Simulation summary

- MgBeS2 [I-42d], Li on Be's site: r2SCAN with HSE06 band edges (remark: further charges may be stable) no. of unpaired e⁻ (charge 0) 1, no. of unpaired e⁻ (charge -1) 0.00
- 2H-tungsten(IV) selenide [#194], F_Se center: r2SCAN+rVV10 with HSE06 band edges no. of unpaired e⁻ (charge +1) 0.00, no. of unpaired e⁻ (charge 0) 1, no. of unpaired e⁻ (charge -1) 0.00